First-principles data

Boltzmann equation in r2SCAN gives Zn2GeSe4 [I-4] (temperature: 300, grain: 20) a mean κ<sub>lat</sub> at T = 300 K obtained by solving the phonon Boltzmann equation with r2SCAN force constants of 7.33 W m-1 K-1, a lowest directional κ<sub>L</sub> at 300 K (r2SCAN, phonon BTE) of 6.45 W m-1 K-1, a lattice thermal conductivity anisotropy ratio κ<sub>max</sub>/κ<sub>min</sub> at 300 K (BTE, r2SCAN) of 1.20, a mean relative phonon linewidth at 300 K (BTE, r2SCAN) of 0.89 %, a wave-like tunneling fraction of the lattice thermal conductivity at 300 K from the Boltzmann transport equation with r2SCAN of 0.89 % and a direction-averaged κ<sub>L</sub> (r2SCAN, 300 K, 20 nm grains) of 1.91 W m-1 K-1.
DFT-PBEsol gives tetragonal W<sub>3</sub>Si<sub>4</sub> [No. 139] a room-temperature resistivity of 18.4 micro-ohm cm.
DFT (r2SCAN) predicts that orthorhombic Hf<sub>3</sub>Ni<sub>4</sub>Ge<sub>4</sub> [No. 71] has an upshift of the highest-wavenumber Raman line at 1% compressive linear strain of 16.7 cm^-1.
DFT (r2SCAN) predicts that AlCu4Pr [No. 65] has a G-modulus of 48 GPa and a modulus of elasticity of 126 GPa.
DFT (r2SCAN) gives the (10-10) surface of Ba3P2S8 [P-3m1] an E<sub>surf</sub> of 0.32 J/m2.
DFT (r2SCAN) gives tetragonal KIrSi [No. 129] a current spin polarization P (majority minus minority) of 0.00 %, a smallest principal plasma frequency of 0.12 eV, a ħω_p (largest principal component) of 2.73 eV, an electron mean free path–resistivity product λρ_0 of 56.8 10⁻¹⁶ Ω m², a best-axis resistivity scaling figure of merit ρ<sub>0</sub> × λ of 37.9 10⁻¹⁶ Ω m² and a root mean square Fermi velocity of 5.69 10⁵ m/s.
DFT (r2SCAN) gives the (01-15) surface of Zr2RhAl3 [R-3m] an E<sub>surf</sub> of 2.01 J/m2.
DFT-PBEsol gives Au2HfIn [Fm-3m] a total magnetic moment per atom of 0.00 μ_B/atom.
DFT (r2SCAN) predicts that monoclinic Ca<sub>3</sub>ZnSi<sub>2</sub> [No. 11] has a luminous transmittance in daylight (10 nm film) of 23 %, a −ε′/ε″ (633 nm) of 0.00, a reflectance at 633 nm of 49 %, a reflectance difference between polarizations at 633 nm of 6 points, an imaginary part of the interband dielectric function averaged over 800–2500 nm of 11.6 and an average C<sub>abs</sub>/V of a small sphere in water (λ = 700–1350 nm) of 3.17 μm² per μm³.
the Boltzmann equation for a metal (on r2SCAN's electron-phonon coupling, with PBEsol's spin-orbit correction) gives tetragonal HfNb<sub>2</sub>C<sub>3</sub> [No. 139] (spin-orbit: if heavy) a phonon-limited electrical resistivity at 300 K (r2SCAN, including any spin-orbit correction) of 29.34 micro-ohm cm, a ρ<sub>ph</sub>(300 K) along the most conductive axis of 21.84 micro-ohm cm, a resistivity anisotropy ρ<sub>max</sub>/ρ<sub>min</sub> of 1.62, an electron mean free path λ at 300 K (r2SCAN, with any SOC correction) of 3.5 nm, a r2SCAN Drude scattering time τ of electrons at 300 K, including any SOC correction of 4.2 fs and a line resistivity at 8 nm linewidth and 300 K (square cross-section, r2SCAN with any spin-orbit coupling correction) of 26.0 micro-ohm cm.
Boltzmann equation in r2SCAN gives trigonal Mg<sub>2</sub>VO<sub>3</sub> [No. 164] (remark: without scattering by spins) a lattice thermal conductivity anisotropy ratio κ<sub>max</sub>/κ<sub>min</sub> at 300 K (BTE, r2SCAN) of 1.32, a lowest directional κ<sub>L</sub> at 300 K (r2SCAN, phonon BTE) of 25.15 W m-1 K-1 and a mean κ<sub>lat</sub> at T = 300 K obtained by solving the phonon Boltzmann equation with r2SCAN force constants of 30.51 W m-1 K-1.
r2SCAN+U gives NiMnO2F2 [P2/c] a total magnetic moment per atom of 0.00 μ_B/atom.